Computed values

With PET-OMAD-S (machine-learned potential), we obtain for orthorhombic Ag2AlAu6 in Immm (remark: doubtful: the cell and its end members may not have kept one structure) an energy of mixing from Ag8Al and Au8Al in the I4/mmm structure of -29.59 meV/atom.

Calculations on Ag6Au2Al in Immm with AM05 (remark: doubtful: it includes the strain energy of another functional's geometry) yield an energy of mixing from Ag8Al and Au8Al in the I4/mmm structure of -30.39 meV/atom.